DFT results

We ran DD-PBE0 on HSE06 geometries on a nitrogen atom occupying an oxygen lattice site adjacent to a zinc interstitial in wurtzite OZn (charge +2, spin 1/2, about C1 symmetry, nucleus: Zn with 4 O at 1.92 to 2.26 Å, 1 N at 2.11 Å and 5 Zn at 2.48 to 2.65 Å, part of the defect, 2.11 Å from the atom with the most spin) (remark: the sign means little, as η is near 1) and found that its ⁶⁷Zn electric quadrupole coupling e²qQ/h is 16.3 MHz.
We ran PBEsol on HSE06 geometries on a manganese atom occupying a gallium lattice site in GaInO4Zn in P2/m, monoclinic (Ga and Zn ordered in rows, charge +1, spin 3/2, about Cs symmetry, nucleus: Zn with 4 O at 1.96 to 2.04 Å, 3.36 Å from the atom with the most spin, mean of 2 alike) and found that its ⁶⁷Zn electric quadrupole coupling e²qQ/h is 13.1 MHz and its net unpaired spin inside the atomic Voronoi polyhedron is 0.005 electrons.